Tricarbonyl(trimethylenemethane)ruthenium adsorbed on a full inhibitor layer of trimethylamine (bound by NMe3 → C3H8N* + ½ H2; 3.2 per nm²), less one molecule per cell, on bare Ru(0001) (1.57 nm² cell) was studied in transition-state theory on rev-vdW-DF2//r2SCAN+rVV10 (remark: not checked against measurements; it binds more strongly between the inhibitors; with estimated vibrations), where its Arrhenius activation energy of molecular desorption (250 °C) equals 0.55 eV, its log10 of the rate constant of molecular desorption in s⁻¹ (150 °C) equals 11.0 and its log10 of the rate constant of molecular desorption in s⁻¹ (250 °C) equals 12.3.
(cyclopentadienyl)tris(dimethylamido)hafnium adsorbed on a full inhibitor layer of 2,2,6,6-tetramethyl-3,5-heptanedione (enol) (bound by Hthd → C11H19O2* + ½ H2; 1.3 per nm²) on clean (111) surface of copper (1.48 nm² supercell) was studied in transition-state theory on rev-vdW-DF2//r2SCAN+rVV10 (remark: not checked against measurements; the inhibitors move aside, over an unknown barrier; with estimated vibrations), where its Arrhenius activation energy of molecular desorption (250 °C) equals 0.67 eV, its log10 of the rate constant of molecular desorption in s⁻¹ (150 °C) equals 11.1 and its log10 of the rate constant of molecular desorption in s⁻¹ (250 °C) equals 12.6.
Within transition-state theory on r2SCAN+rVV10, bis(ethylcyclopentadienyl)ruthenium adsorbed on a full inhibitor layer of butyl(dimethylamino)dimethylsilane (bound by SiMe2(nBu)(NMe2) + H* → SiC6H15* + C2H7N; 2.1 per nm²), less one molecule per cell, on amorphous SiO2 with 4.1 OH per nm² (1.45 nm² cell) (remark: not checked against measurements; one patch of a glass that a learned potential made; the slab has a lower form; with estimated vibrations) is found to have a Arrhenius activation energy of molecular desorption (250 °C) of 1.01 eV, a log10 of the prefactor of molecular desorption in s⁻¹ (250 °C) of 18.2, a log10 of the rate constant of molecular desorption in s⁻¹ (150 °C) of 6.2, a log10 of the rate constant of molecular desorption in s⁻¹ (250 °C) of 8.5 and a log10 of the rate constant of molecular desorption in s⁻¹ (350 °C) of 10.1.
Within transition-state theory on HSE06-D3(BJ)//r2SCAN+rVV10, 1-octanethiol adsorbed on amorphous Al₂O₃ surface with an OH density of 7.2 nm⁻² (2.22 nm² supercell) (remark: not checked against measurements; one patch of a glass that a learned potential made; the slab has a lower form) is found to have a Arrhenius activation energy of molecular desorption (250 °C) of 1.29 eV, a log10 of the rate constant of molecular desorption in s⁻¹ (150 °C) of 4.0, a log10 of the rate constant of molecular desorption in s⁻¹ (250 °C) of 7.0, a log10 of the rate constant of molecular desorption in s⁻¹ (350 °C) of 9.0 and a log10 of the rate constant of molecular desorption in s⁻¹ (450 °C) of 10.4.